In3GaSe2S2 [P3m1], -1.5% isotropic strain within the (0001) plane by PBE+D3(BJ) => V/N 25.8 Å^3/atom